1. wolframite InTaO₄: r2SCAN compression modulus 190 GPa; vs expt.: bulk modulus 179 GPa (wolframite)
2. GdZnGaGe₂ (P3m1): PBEsol compression modulus 73 GPa
3. wurtsalt ZnZrN2 (P3m1): r2SCAN+rVV10 compression modulus 197 GPa
4. CuAl5S8 (F-43m): r2SCAN compression modulus 98 GPa
5. CaAgAsO₄ (Cmcm): r2SCAN compression modulus 96 GPa
6. GdGaSn2 (P4/mmm): r2SCAN compression modulus 65 GPa
7. BaMg₂Cl₆ (P3̄1m): r2SCAN compression modulus 33 GPa
8. TeBr (C2/m): r2SCAN+rVV10 compression modulus 17 GPa
9. Fe₅Rh₃ (Im3̄m): r2SCAN compression modulus 209 GPa
10. ordered TiIn₀.₈Al₀.₂ (P4/mmm): PBEsol compression modulus 111 GPa
11. Ag₂GeTeS₂ (Imm2): r2SCAN compression modulus 52 GPa
12. Mn4Fe2Ga3 (P-3m1): r2SCAN compression modulus 96 GPa